chalcopyrite copper aluminium disulphide (I4̄2d); mBJ; calculated smallest direct gap 2.531 eV; vs experiment: band gap 3.45 eV
RbCl2 (I4/mmm); HSE; calculated smallest direct gap 3.540 eV
tetragonal ordered In₀.₂₅Al₀.₇₅Sb (P4̄m2); SCAN; calculated smallest direct gap 1.199 eV
tetragonal CdAt₂ (P4₂/nmc); HSE06+D3; lowest optical phonon at the zone centre (negative if imaginary) 16.12 cm⁻¹